DFT results

We ran harmonic transition-state theory on RPBE//rev-vdW-DF2 on CH3CH2OH* → CH2CH2OH* + H* on Rh(111) precovered with 3.0 PF3/nm² (1.01 nm² cell) (remark: the reactant is unbound in this method, so this means little) and found that its log₁₀ of the forward rate constant k_f (s⁻¹) at 200 °C is 4.0, its log₁₀ of the forward rate constant k_f (s⁻¹) at 300 °C is 5.5 and its log₁₀ of the forward rate constant k_f (s⁻¹) at 400 °C is 6.5. When the reaction HI* → H* + I* on Ru(0001) precovered with 1.9 chd per nm² (1.59 nm² cell, chd: 1,3-cyclohexadiene) is calculated with harmonic transition-state theory on r2SCAN+rVV10//rev-vdW-DF2 (remark: the same calculation in rev-vdW-DF2 missed its lab check on clean surfaces' barriers; the saddle is mainly another motion than the bond's breaking), the log₁₀ of the forward rate constant k_f (s⁻¹) at 200 °C is 11.6, the log₁₀ of the forward rate constant k_f (s⁻¹) at 300 °C is 11.8, the log₁₀ of the forward rate constant k_f (s⁻¹) at 400 °C is 12.0 and the log10 of the reverse reaction rate per site in s⁻¹ at unit coverages and 300 °C is -8.5.